Formula  Space group  System  Theory  Remark  Result
zirconium carbide (Zr<sub>2</sub>C)  R-3m  -  DFT (r2SCAN)  without LO-TO splitting  highest Γ-point phonon frequency 561 1/cm
palladium nickel oxide (PdNiO<sub>2</sub>)  R-3m  -1% biaxial strain in the (0001) plane  hybrid DFT (HSE06)  -  DOS within ~0.2 eV of E<sub>F</sub> 0.438 states/eV per atom; mean magnitude of the group velocity on the Fermi surface 3.937 10⁵ m/s; strain energy per atom 2.250 meV atom⁻¹; half-trace of the in-plane stress tensor (compression negative) -3.541 GPa
Sr4N2HBr  R-3m  -  DFT (r2SCAN)  -  total (electronic + ionic) dielectric constant 16
In<sub>4</sub>Bi<sub>3</sub>SbS<sub>4</sub>  P1  -  PET-OMat-S+D3(BJ) (machine-learned potential)  -  bulk modulus B<sub>0</sub> 19 GPa
AgIn2AsTe2  I-4m2  -  mBEEF  -  ΔE<sub>f</sub> -0.4 eV/atom
intermetallic CoNi<sub>2</sub>Ga<sub>3</sub>  P4/mmm  at 8 GPa  DFT (r2SCAN)  -  softest optical mode frequency at q = 0 (negative if unstable) 120.6 1/cm
intermetallic SrScIr<sub>4</sub>  F-43m  -  PET-OMat-S (machine-learned potential)  without LO-TO splitting  highest Γ-point phonon frequency 213 1/cm
calcium lanthanum tin carbide (CaLa<sub>2</sub>SnC)  P4/mmm  -  vdW-DF  -  average volume per atom 29 Å³ per atom